compound & space group & case & functional & work function [eV] \\
\hline
TiSbTe & Immm & (001) surface, 12.9 Å film & PBEsol & 4.68 \\
TaCo2Al5 & I4/mmm & (100) surface, 7.8 Å film & HSE06 & 4.62 \\